formula & system & theory & remark & ΔE_vac vs. the unmodified surface (referenced to the potential deep in the slab) [eV] \\
\hline
(0001)-oriented 4H-SiC bearing a single OH on every first-layer Si, following ligand exchange of OH for Cl at an areal density of 6.1 × 10¹⁴ cm⁻² & surface unit cell of 0.98 nm² & HSE06//r²SCAN+rVV10 & on the hexagonally stacked one of this polytype's two terraces; r2SCAN+rVV10 missed its lab check on level shifts; the starting surface has a lower form & 0.75 \\
restructured a-SiO₂ with OH groups after adsorption of 4.1 HF molecules per nm² & surface unit cell of 1.45 nm² & rev-vdW-DF2//r²SCAN+rVV10 & a rebuilt layer, which a real surface needn't reach; one patch of a glass that a learned potential made & 0.24 \\
(2×1) Si(100) with Cl on every dimer atom, one each, after 6.8 nm⁻² of the Cl is displaced by F & surface unit cell of 1.18 nm² & r²SCAN+rVV10 & this method missed its lab check on level shifts & 0.53 \\
initially bare α-Al2O3(0001), after replacing 5.1 O per nm² by 2 Br each & 1.37 nm² cell & RPBE//r²SCAN+rVV10 & a rebuilt layer, which a real surface needn't reach & 3.12 \\
initially bare m-HfO₂(1̄11) after adsorption of 1.5 HF/nm² & surface unit cell of 1.31 nm² & rev-vdW-DF2//r²SCAN+rVV10 & - & -0.03 \\
initially bare anatase TiO2(101), after replacing 1.7 O per nm² by 2 F each & 1.16 nm² cell & HSE06//r²SCAN+rVV10 & - & 0.79 \\
Br adsorbed on clean Ge(100)-p(2×2) with tilted dimers, 1.6 atoms/nm² & surface unit cell of 1.28 nm² & r²SCAN+rVV10 & this method missed its lab check on level shifts & 0.46 \\
β-Si₃N₄(0001) terminated with 6.0 NH₂ and 6.0 NH per nm², at an adsorbed HCl coverage of 0.7 per nm² & surface unit cell of 1.50 nm² & rev-vdW-DF2//r²SCAN+rVV10 & - & 0.82 \\
otherwise bare In₂O₃(111) slab in the bixbyite structure carrying 0.6 adsorbed HBr per nm² & surface unit cell of 1.78 nm² & r²SCAN+rVV10 & - & -0.03 \\
initially bare MgO(100) surface at HBr coverage of 0.7 nm⁻² & surface unit cell of 1.41 nm² & HSE06//r²SCAN+rVV10 & - & 1.03 \\
hydroxylated rutile SnO2(110), with 4.7 terminal OH and 4.7 bridging OH per nm², after adsorbing 0.8 HCl per nm² & 1.29 nm² cell & r²SCAN+rVV10 & sensitive to the slab's thickness & 0.03 \\
hydroxylated wurtzite ZnO(0001) with 5.6 bridging OH per nm², after adsorbing 1.8 HF per nm² & surface unit cell of 1.08 nm² & rev-vdW-DF2//r²SCAN+rVV10 & a rebuilt layer, which a real surface needn't reach; the polar slab has an unscreened field & 1.13 \\
Si0.5Ge0.5(100)-(2×1), with one Cl on each dimer atom, after adsorbing 19.6 O per nm² & 1.23 nm² cell & r²SCAN+rVV10 & a rebuilt layer, which a real surface needn't reach; one random arrangement of the alloy; this method missed its lab check on level shifts & -0.39 \\
initially unpassivated GaAs(110) with chlorine adsorbed to an areal density of 1.5 atoms/nm² & surface unit cell of 1.35 nm² & r²SCAN+rVV10 & this method missed its lab check on level shifts & 0.42 \\
restructured a-InGaZnO₄ with OH groups after adsorption of 5.2 HCl molecules per nm² & surface unit cell of 1.16 nm² & r²SCAN+rVV10 & a rebuilt layer, which a real surface needn't reach; one patch of a glass that a learned potential made & 1.57 \\
initially bare bixbyite Y2O3(111), after adsorbing 6.2 HCl per nm² & 1.94 nm² cell & rev-vdW-DF2//r²SCAN+rVV10 & a rebuilt layer, which a real surface needn't reach & 0.89 \\
GaN(0001) surface precovered with 3/4 ML OH and 1/4 ML H₂O atop Ga, with 7.6 HCl per nm² then adsorbed & surface unit cell of 1.05 nm² & HSE06//r²SCAN+rVV10 & a rebuilt layer, which a real surface needn't reach; the polar slab has an unscreened field; the starting surface has a lower form & 1.39 \\
AlN(10-10), with one OH on each top Al and one H on each top N, after adsorbing 6.5 HCl per nm² & surface unit cell of 0.93 nm² & r²SCAN+rVV10 & a rebuilt layer, which a real surface needn't reach; the starting surface has a lower form & 0.73 \\
initially bare m-ZrO₂(1̄11) after adsorption of 6.8 HCl/nm² & surface unit cell of 1.33 nm² & RPBE//r²SCAN+rVV10 & a rebuilt layer, which a real surface needn't reach & 1.62 \\
rearranged form of fluorinated β-Ga2O3(010), with terminal F and bridging F, after replacing 4.4 O per nm² by 2 F each & surface unit cell of 1.37 nm² & RPBE//r²SCAN+rVV10 & a rebuilt layer, which a real surface needn't reach & 0.22 \\
initially clean α-MoO₃(010) surface after adsorption of 1.5 HF molecules per nm² & surface unit cell of 1.29 nm² & RPBE//r²SCAN+rVV10 & the slab may be too thin & 0.00 \\
diamond (100) surface, initially bare with (2×1) symmetric dimers, with 23.7 × 10¹⁴ H atoms/cm² adsorbed & surface unit cell of 1.01 nm² & rev-vdW-DF2//r²SCAN+rVV10 & a rebuilt layer, which a real surface needn't reach; r2SCAN+rVV10 missed its lab check on level shifts; r2SCAN+rVV10's magnetism here may be an artefact & -2.79 \\